Computed values

clean α-Al<sub>2</sub>O<sub>3</sub>(0001) surface, band of the symmetric Si-C stretch of CH3 bonded to Si (mixed with the Al-O stretch of O bonded to three Al and Si; one mode per cell) at the reacting site after the step SiMe3(NMe2) → SiMe3* + NMe2*, slab model with a cell area of 1.4 nm²
functional: PBEsol
remark: such values missed their lab check in r2SCAN+rVV10; other bonds also changed, which the equation doesn't show; the product may have lower forms
harmonic wavenumber: 643 cm-1

clean MgO(100) slab, band of the symmetric N-C stretch of CH3 bonded to N (one mode per cell) at the reacting site after the step SiMe3(NMe2) → SiMe3* + NMe2*, slab model with a cell area of 1.4 nm²
functional: HSE06-D3(BJ)
remark: such values missed their lab check in r2SCAN+rVV10; the product may have lower forms
harmonic wavenumber: 978 cm-1

Rh(111) with no preadsorbed species, band of the torsion of CH3 bonded to three Rh (one mode per cell) at the reacting site after the step InMe3 → InMe2* + Me*, slab model with a cell area of 1.0 nm²
functional: r2SCAN+rVV10
remark: such values missed their lab check in r2SCAN+rVV10; the product may have lower forms
harmonic wavenumber: 438 cm-1
harmonic wavenumber with D in place of H: 311 cm-1

OH-terminated α-cristobalite SiO<sub>2</sub>(101) with 4.9 single Si-OH groups per nm², band of the symmetric C-H stretch of CH3 bonded to C (mixed with the antisymmetric C-H stretch of CH2 bonded to C and N; 3 modes per cell) at the reacting site after the step O-H* + Hf(NEtMe)4 → O-Hf(NEtMe)3* + HNEtMe, slab model with a cell area of 1.6 nm²
functional: rev-vdW-DF2
remark: such values missed their lab check in r2SCAN+rVV10; the product may have lower forms
harmonic wavenumber (intensity-weighted mean): 2936 cm-1

ferroelectric orthorhombic hafnium dioxide, defect pair of a H interstitial and a Hf-site vacancy (H<sub>i</sub>–V<sub>Hf</sub>), charge -1, C1 symmetry, local vibrational mode: the 3rd highest of 3, mainly a stretch of O-O
functional: r²SCAN
remark: its lab check passed, but had no case like this
harmonic wavenumber: 852 cm-1
harmonic wavenumber (¹⁸O in place of ¹⁶O at the defect's O): 826 cm-1
harmonic wavenumber (¹⁸O in place of ¹⁶O at an O 1.49 Å from the defect's O): 830 cm-1

Mo(110) with no preadsorbed species, band of the C-H stretch of CH3 bonded to three Mo (one mode per cell) at the reacting site after the step OMe* → O* + CH3* (earlier: OMe is adsorbed alone), slab model with a cell area of 1.1 nm²
functional: rev-vdW-DF2
remark: such values missed their lab check in r2SCAN+rVV10; the product may have lower forms
harmonic wavenumber: 2947 cm-1

GaAs (gallium monoarsenide), defect pair of As-site O and Ga-site Be (O<sub>As</sub>–Be<sub>Ga</sub>), charge 0, C3v symmetry, local vibrational mode: the 3rd highest of 3, shared by the defect's O and Be
functional: HSE06 at r2SCAN's lattice
harmonic wavenumber (64-site cell, one k-point): 318 cm-1

Si<sub>0.5</sub>Ge<sub>0.5</sub>(100) with every dimer's Si capped by OH and its Ge by H, the OH groups on alternate sides of the row, band of the rock of CH3 bonded to Si (the 3rd highest in wavenumber of 3 such; one mode per cell) at the reacting site after the step O-H* + SiMe3(NMe2) → O-SiMe3* + HNMe2, slab model with a cell area of 1.2 nm²
functional: rev-vdW-DF2
remark: one random arrangement of the alloy; the product may have lower forms
harmonic wavenumber: 672 cm-1

β-Si<sub>3</sub>N<sub>4</sub>(10-10) covered with NH<sub>2</sub> (4.5 nm⁻²) and NH (4.5 nm⁻²), band of the N-H stretch of NH bonded to two Si (2 modes per cell) at the reacting site before the step N-H* + Hf(NMe2)4 → N-Hf(NMe2)3* + HNMe2, slab model with a cell area of 1.3 nm²
functional: PBEsol
remark: such values missed their lab check in r2SCAN+rVV10
harmonic wavenumber (intensity-weighted mean): 3394 cm-1

bare Ru(0001), loss peak (mostly the C-H stretch of CH3 bonded to N; the 3rd highest in wavenumber of 3 such) in the infrared difference spectrum (after less before, reacting groups only, field normal to the surface, 20 cm-1 line width) of the step NMe2* → MeN=CH2* + H* (earlier: NMe2 is adsorbed alone), 1.0 nm² cell
functional: r2SCAN+rVV10
remark: such values missed their lab check in r2SCAN+rVV10; the product may have lower forms
harmonic wavenumber: 2775 cm-1

monoclinic zirconium oxide (space group No. 14), defect pair of Zr-site Sr and O-site C (Sr<sub>Zr</sub>–C<sub>O</sub>), charge +2, at a 3-fold site of O, C1 symmetry, local vibrational mode: the highest of 3
functional: RPBE at r2SCAN's lattice
remark: its lab check passed, but had no case like this; the structure may be metastable in r2SCAN
harmonic wavenumber: 1272 cm-1

Si(100)-(2×1) with coadsorbed NH<sub>2</sub> and H (one pair per dimer, all NH<sub>2</sub> along one edge of the dimer row), band of the scissor of CH2 bonded to C and N (mixed with the antisymmetric deformation of CH3 bonded to C; 2 modes per cell) at the reacting site after the step N-H* + Hf(NEtMe)4 → N-Hf(NEtMe)3* + HNEtMe, slab model with a cell area of 1.2 nm²
functional: r2SCAN+rVV10
remark: the product may have lower forms
harmonic wavenumber (intensity-weighted mean): 1461 cm-1
harmonic wavenumber with D in place of H: 1060 cm-1

4H-carborundum, defect pair of an O interstitial and Si-site Al (O<sub>i</sub>–Al<sub>Si</sub>), 4H polytype, charge 0, Cs symmetry, local vibrational mode: the highest of 2, mainly a stretch of C-O
functional: RPBE at r2SCAN's lattice
harmonic wavenumber: 1212 cm-1

wurtzite GaN (space group P63mc), S on N's site next to Zn on Ga's site, charge 0, Cs symmetry, local vibrational mode: the highest of 3, mainly a stretch of Ga-S, in a phonon gap
functional: RPBE at r2SCAN's lattice
remark: its lab check passed, but had no case like this
harmonic wavenumber: 410 cm-1

bare Al(111), band of the antisymmetric Mo-C stretch of C bonded to Mo and O (3 modes per cell) at the reacting site after the step Mo(CO)6 → Mo(CO)5* + CO*, 1.1 nm² cell
functional: PBEsol
remark: such values missed their lab check in r2SCAN+rVV10; the product may have lower forms
harmonic wavenumber (intensity-weighted mean): 404 cm-1

beta-gallia, defect pair of O-site S and Ga-site Be (S<sub>O</sub>–Be<sub>Ga</sub>), charge +1, at a 4-fold site of Ga and a 3-fold site of O, C1 symmetry, local vibrational mode: the only one
functional: RPBE at r2SCAN's lattice
remark: its lab check passed, but had no case like this; may lie within the host's longitudinal optical band
harmonic wavenumber: 860 cm-1

clean, 2×1-reconstructed (001) face of germanium, band of the bend of GeH bonded to three Ge (one mode per cell) at the reacting site after the step SiH2Cl2(g) → SiHCl2* + H* (at the two atoms of one dimer (bare Ge and bare Ge)), slab model with a cell area of 2.6 nm²
functional: PBEsol
remark: the product may have lower forms
harmonic wavenumber: 521 cm-1

clean Si0.25Ge0.75(001)-2×1, band of the rock of BH2 bonded to Si (one mode per cell) at the reacting site after the step BH3(g) → BH2* + H* (at the two atoms of one dimer (bare Si and bare Si)), 2.5 nm² cell
functional: r2SCAN+rVV10
remark: the product may have lower forms
harmonic wavenumber: 589 cm-1
harmonic wavenumber with D in place of H: 476 cm-1

amorphous InGaZnO<sub>4</sub> with a surface OH density of 6.9 nm⁻², band of the rock of CH3 bonded to Sn (the lower in wavenumber of 2 such; 2 modes per cell) at the reacting site after the step O-SnMe3* + H2O → O-SnMe2(OH)* + CH4 (earlier: SnMe4 binds at O-H and loses Me as CH4), slab model with a cell area of 1.2 nm²
functional: rev-vdW-DF2
remark: such values missed their lab check in r2SCAN+rVV10; one small patch, and a learned potential made the glass; the product may have lower forms
harmonic wavenumber (intensity-weighted mean): 727 cm-1

hexagonal lanthanum(III) oxide (space group No. 164), defect pair of a H interstitial and La-site Hf (H<sub>i</sub>–Hf<sub>La</sub>), charge 0, at a 4-fold site of O, Cs symmetry, local vibrational mode: the 2nd highest of 5
functional: RPBE at r2SCAN's lattice
harmonic wavenumber (70-site cell, one k-point): 923 cm-1

ZnTe (space group F-43m), interstitial H next to interstitial H, charge 0, nearly D2d symmetry, local vibrational mode: the 2nd highest of 4, mainly a rattling of the whole H2 molecule, 2-fold degenerate
functional: HSE06 at r2SCAN's lattice
harmonic wavenumber (64-site cell, one k-point): 577 cm-1

HfZrO<sub>4</sub> (hafnium zirconate) (space group No. 7), defect pair of a H interstitial and Hf-site W (H<sub>i</sub>–W<sub>Hf</sub>), polar orthorhombic phase, Hf and Zr in alternate (001) planes, charge 0, C1 symmetry, local vibrational mode: the 3rd highest of 3
functional: PBEsol at r2SCAN's lattice
harmonic wavenumber: 1145 cm-1